| Crystal | Symmetry | System | experiment | Method | Remark | Result |
|---|---|---|---|---|---|---|
| ordered Ga0.5Al0.5Te | P3m1 | - | - | LDA | doubtful: it includes the strain energy of another functional's geometry | E_f -0.31 eV per atom |
| orthorhombic ZnGeN2 | Pna2_1 | (100) facet, 11.0 Å film | - | PBE+D3(BJ) | - | conduction band minimum below the vacuum level 4.48 eV |
| SnGeBi4Se8 | Cm | sheet, 1 layer | - | HSE | doubtful | valence band maximum below the vacuum level 5.89 eV |
| ceria (CeO2) | - | neutral missing Ce atom (v_Ce), 24-atom cell | - | SCAN | - | total spin moment per cell 4 Bohr magnetons; largest local spin magnetic moment μ_spin 0.409 Bohr magnetons |
| InGaAlAs3 | P1 | Hg substitutional on Al (Hg_Al) (site 1 of 2), 1 in 4 | - | LDA | - | theoretical HOMO-LUMO gap 0.000 eV |
| ordered NbWS2.5TeSe0.5 | Pm | - | - | PBE+D3(BJ) | - | alloy formation enthalpy from the Pm parent compounds Nb2W2S5Se3 and Nb2W2S5Te3 -2.000 meV atom⁻¹ |
| HfZrNbN3 | Imm2 | neutral Nb antisite on the Hf site (Nb_Hf), 30-atom cell, from the pure elements | - | r²SCAN | doubtful | formation enthalpy 1.38 eV |
| HfWO4 | Cmmm | (010) facet, 6.9 Å film | - | r²SCAN | - | D(E) averaged from about 0.2 eV below to about 0.2 eV above EF 0.397 states/eV per atom |
| LiAsSe2 | C2/m | (110) facet, 10.8 Å film | - | HSE06@PBE | doubtful: the cells may differ in a second way, such as a distortion that only some of them made, so their differences needn't come from the stated change | valence band maximum below the vacuum level 5.24 eV |
| cristobalite-type BPO4 | - | - | a = 4.33 Å (powder, X-ray diffraction) | GGA-PBEsol | - | a 4.385 Å; lattice parameter c 6.674 Å |
| B2 FeCo | - | (110) facet, 11.9 Å film | - | GGA-PBEsol | - | surface energy σ 2.62 J m⁻² |
| ordered Si0.5Sn0.5 | Imm2 | (100) facet, 6.3 Å film, hydrogen-capped | - | LDA | - | conduction band minimum below the vacuum level 3.28 eV |
| AlCu | - | (110) film, about 14 Å thick, with Sn for the outermost Al | - | GGA-PBEsol | - | nearest-neighbor distance averaged over all atoms 2.550 Å; vertical height h between the lowest and highest atoms 13.20 Å; shortest interatomic distance between a substituted site and the remainder of the film 2.694 Å |
| TiVTe4 | P2/m | - | - | PBE+D3(BJ) | - | D(E) averaged from about 0.2 eV below to about 0.2 eV above EF 0.582 states/eV per atom; spin polarization around the Fermi energy 36.53 %; largest local spin magnetic moment μ_spin 1.251 Bohr magnetons |
| In2AlN3 | P3m1 | - | - | LDA | - | theoretical HOMO-LUMO gap 0.189 eV |
| rutile-type ZrO2 | - | (100) facet, 9.7 Å film | ZrO2 (monoclinic, P21/c): mean surface energy = 1.9 J/m² (surface enthalpy, derived from calorimetric data) | LDA | doubtful: it includes the strain energy of another functional's geometry | surface energy σ 1.41 J m⁻² |
| Ge2NPO | Cc | (010) surface, 12.4 Å film | - | AM05 | - | valence band maximum below the vacuum level 5.50 eV |
| TaMoSe3Te | P3m1 | neutral Mo antisite on the Se site (Mo_Se) (site 1 of 3), 24-atom cell | - | rev-vdW-DF2 | - | average displacement of first-nearest-neighbor atoms away from the defect site -0.204 Å; maximum host-atom displacement 0.206 Å |
| Ca2P | R-3m | (11-20) facet, 18.7 Å film | - | GGA-PBE | - | nearest-neighbor distance averaged over all atoms 2.797 Å; z_max − z_min of the slab's atomic positions 16.94 Å; minimum distance between any two atoms 2.694 Å |
| ordered MgI0.25Br1.75 | - | atomically thin sheet | - | HSE06@PBE | - | theoretical band gap 5.57 eV |
| CdZn4Se5 | I-4m2 | (100) surface, 4.0 Å film | - | PET-OMat-S (machine-learned potential) | - | surface energy σ 0.23 J m⁻² |
| ScGe2SbTe5 | P3m1 | neutral Te antisite on the Sb site (Te_Sb), 36-atom cell, from the pure elements | - | LDA | doubtful: it includes the strain energy of another functional's geometry | formation enthalpy 1.09 eV |
| ordered Si0.5Ge0.375Sn0.125 | Cm | neutral missing Sn atom (v_Sn), 32-atom cell, from the pure elements | - | GGA-PBEsol | - | formation enthalpy 2.27 eV |
| Hf2Ti2AlN3 | P63/mmc | As substituting for N (next to 6 Hf), 5.56% As | - | r²SCAN | - | D(E) averaged from about 0.4 eV below to about 0.4 eV above EF 0.279 states/eV per atom |
| orthorhombic PtSi | Pnma | (100) facet, 5.6 Å film | - | PET-OMAD-S (machine-learned potential) | - | surface energy σ 1.63 J m⁻² |
| CoPtSi2 | Pmc2_1 | (010) facet, 5.9 Å film | - | r²SCAN | - | surface energy σ 2.24 J m⁻² |
| PbFCl-type BaFI | - | (100) facet, 6.9 Å film | - | GGA-PBE | - | valence band maximum below the vacuum level 4.48 eV |
| VNbO4 | I-4m2 | (100) surface, 3.9 Å film | - | GGA-PBEsol | - | surface energy σ 0.63 J m⁻² |
| Ga3PSb2 | Imm2 | (010) facet, 6.3 Å film | - | GGA-PBEsol | doubtful: the gap is so narrow that the bands may be crossed or inverted | theoretical band gap 0.10 eV |
| MoSn3O8 | Cmmm | P substituting for O (site 1 of 3), 12.5% P | - | GGA-PBEsol | - | D(E) averaged from about 0.4 eV below to about 0.4 eV above EF 0.164 states/eV per atom |
| GeSSe | P3m1 | sheet, 3 layers | - | r²SCAN+D3(BJ) | - | cleaving energy 0.34 J m⁻² |
| Hf2TiC2O | I4/mmm | (110) facet, 6.8 Å film | - | GGA-PBEsol | - | nearest-neighbor distance averaged over all atoms 2.148 Å; z_max − z_min of the slab's atomic positions 4.658 Å; minimum distance between any two atoms 2.011 Å |